Computed values

We ran DFT (r2SCAN) on Sr$_3$In$_5$ [No. 63] and found that its lightness in the CIE L*a*b* color space is 81, its color coordinate a* is -4, its CIE 1976 b* coordinate is -1 and its C* value in CIELAB color space is 4.